Calculated properties

[r²SCAN+rVV10] LiGeNbO₅ [Pnma], (001) surface: ionization potential = 6.80 eV
[HSE06] Ba3CoO5 [P4/ncc]: calculated least direct gap = 2.17 eV
[r2SCAN] Ga₄SnO₈ [C2/m], (201̄) surface: surface energy = 0.83 J/m²
[PBEsol] SrZnBi2 [I4/mmm], (100) surface: surface energy = 0.54 J/m²